{"formula": "gas-phase reaction Hf(OMe)4(NH3) → Hf(OMe)4 + NH3", "xc": "ωB97M-V//PBE0-D3(BJ)", "remark": "not checked against measurements", "Gibbs free energy change of the reaction at 500 K and 1 bar [kJ/mol]": -5, "Gibbs free energy change of the reaction at 700 K and 1 bar [kJ/mol]": -30}